Calculated properties

r²SCAN+rVV10 run on bare W(110), reaction Ru(EtCp)2 → C14H17Ru* + H* (by C-H scission; Ru(EtCp)2 = bis(ethylcyclopentadienyl)ruthenium) at a full inhibitor layer of acetylacetone (enol) (bound by Hacac → C5H7O2* + ½ H2; 2.7 per nm²), 1.48 nm² cell (remark: an unconfirmed saddle) finished: Bader net atomic charge of the reacting W at the saddle point = 0.33 e, Bader net atomic charge of the reacting C at the saddle point = -0.26 e, Bader net atomic charge of the reacting H at the saddle point = -0.20 e